{"compound": "Ti2NiB3", "space_group": "Pmmm", "system": "(111) surface plane, non-spin-polarized", "method": "r²SCAN", "surface energy [J/m²]": 2.97}
{"compound": "Cd5MnO4(OH)7F2", "space_group": "P3m1", "system": "(11-21) surface plane, non-spin-polarized", "method": "r²SCAN+rVV10", "surface energy [J/m²]": 0.40}
{"compound": "Y2MgSe4", "space_group": "C2/m", "system": "(112) surface plane", "method": "r²SCAN+rVV10", "surface energy [J/m²]": 0.57}
{"compound": "Rb3UTe4", "space_group": "P2/c", "system": "(10-1) surface plane", "method": "r²SCAN+rVV10", "surface energy [J/m²]": 0.32}
{"compound": "Mn4GaSb", "space_group": "P-6m2", "system": "(0001) surface plane", "method": "r²SCAN", "surface energy [J/m²]": 0.89}
{"compound": "Sr2CaSi2O7", "space_group": "P-421m", "system": "(101) surface plane", "method": "r²SCAN", "surface energy [J/m²]": 0.96}
{"compound": "LiZn2ScS4", "space_group": "P3m1", "system": "(10-13) surface", "method": "r²SCAN+rVV10", "remark": "may be polar", "surface energy [J/m²]": 0.75}
{"compound": "Li3CaCuTe3", "space_group": "P21/m", "system": "(10-1) surface plane", "method": "r²SCAN+rVV10", "surface energy [J/m²]": 0.37}
{"compound": "NbMnSi", "space_group": "P-62m", "system": "(11-21) surface", "method": "GGA-PBEsol", "surface energy [J/m²]": 2.61}
{"compound": "RbCdInBi2", "space_group": "P2/m", "system": "(001) surface plane", "method": "r²SCAN+rVV10", "surface energy [J/m²]": 0.37}
{"compound": "SrV3Sb4", "space_group": "Fmmm", "system": "(001) surface plane", "method": "GGA-PBEsol", "surface energy [J/m²]": 0.28}
{"compound": "K2SiC23N(PF6)F6", "space_group": "Pm", "system": "(010) surface", "method": "r²SCAN+rVV10", "surface energy [J/m²]": 0.27}
{"compound": "BaY2Te4", "space_group": "Pnma", "system": "(101) surface plane", "method": "r²SCAN", "surface energy [J/m²]": 0.57}
{"compound": "Ra4Bi2O9", "space_group": "P-1", "system": "(001) surface plane", "method": "r²SCAN", "remark": "may be polar", "surface energy [J/m²]": 0.85}
{"compound": "Nd6Fe2Ga", "space_group": "Immm", "system": "(011) surface plane", "method": "r²SCAN", "surface energy [J/m²]": 0.97}
{"compound": "o'-P2O5", "space_group": "Pnma", "system": "(100) surface plane", "method": "r²SCAN+rVV10", "surface energy [J/m²]": 0.38}
{"compound": "LaYCo2Ru2", "space_group": "P-4m2", "system": "(101) surface plane", "method": "GGA-PBEsol", "surface energy [J/m²]": 1.62}
{"compound": "CoBr2", "space_group": "Pnnm", "system": "(211) surface plane", "method": "r²SCAN+rVV10", "surface energy [J/m²]": 0.26}
{"compound": "MnTcO3", "space_group": "R3c", "system": "(01-15) surface", "method": "r²SCAN", "remark": "may be polar", "surface energy [J/m²]": 1.43}
{"compound": "TaMnAl", "space_group": "Cmcm", "system": "(001) surface plane", "method": "r²SCAN", "surface energy [J/m²]": 2.27}
{"compound": "Sr2Mg3ZnP4", "space_group": "C2/m", "system": "(001) surface", "method": "r²SCAN", "surface energy [J/m²]": 0.73}
{"compound": "Ta2B2C", "space_group": "P-6m2", "system": "(10-11) surface plane", "method": "r²SCAN", "surface energy [J/m²]": 3.07}
{"compound": "Cu6B12O25", "space_group": "C2", "system": "(31-1) surface plane", "method": "r²SCAN", "remark": "may be polar", "surface energy [J/m²]": 0.98}
{"compound": "BeZnP2", "space_group": "Cmcm", "system": "(130) surface plane", "method": "r²SCAN", "surface energy [J/m²]": 0.59}
{"compound": "GeMoO4", "space_group": "P2/c", "system": "(110) surface plane", "method": "r²SCAN", "surface energy [J/m²]": 1.04}
{"compound": "CsRbKAuPb3Sn", "space_group": "Pmn21", "system": "(101) surface", "method": "r²SCAN+rVV10", "surface energy [J/m²]": 0.28}
{"compound": "Ti2SiC MAX phase", "system": "(10-10) surface plane", "method": "r²SCAN", "surface energy [J/m²]": 1.93}
{"compound": "RbCuHfS3", "space_group": "Cmcm", "system": "(110) surface plane", "method": "r²SCAN", "surface energy [J/m²]": 0.54}
{"compound": "RbPO3", "space_group": "C2/c", "system": "(101) surface plane", "method": "r²SCAN", "surface energy [J/m²]": 0.09}
{"compound": "ZrNbFe2Co2Ga2", "space_group": "P-4m2", "system": "(101) surface plane", "method": "r²SCAN+rVV10", "surface energy [J/m²]": 2.44}
{"compound": "MnCoAl", "space_group": "P4mm", "system": "(111) surface plane", "method": "r²SCAN", "surface energy [J/m²]": 2.21}
{"compound": "CoPd5Si3", "space_group": "Amm2", "system": "(131) surface", "method": "r²SCAN", "surface energy [J/m²]": 1.42}